DFT results

[RPBE] Ru substituting for Al at the Σ9 (221)[1-10] symmetric tilt grain boundary in CsCl-type NiAl, one solute atom per 0.74 nm² (remark: not checked against measurements): solute segregation energy to the energetically preferred site from a substitutional site in bulk NiAl (negative if bound) = -0.82 eV